DFT results

| formula | system | theory | mean silicon-nitrogen bond length to the surface before the kick [Å] | length of the group's internal Si-F bond before the kick [Å] | initial net Bader charge of the group [e] | Bader charge on the kicked Si atom before the kick [e] | mean partial charge from Bader analysis on the nitrogen attached to it before momentum transfer [e] |
|---|---|---|---|---|---|---|---|
| β-Si3N4(0001) with 6.0 F and 6.0 NH per nm² | recoil ejection of SiF from the surface, kick 50° from the outward normal at a random open azimuth to the group SiF as a whole, which has 3 Si-N bonds to the surface and whose Si lies 1.28 Å below the highest atom, 1.50 nm² cell at 0 K | DFT-r2SCAN | 1.71 | 1.60 | 2.27 | 3.13 | -2.20 |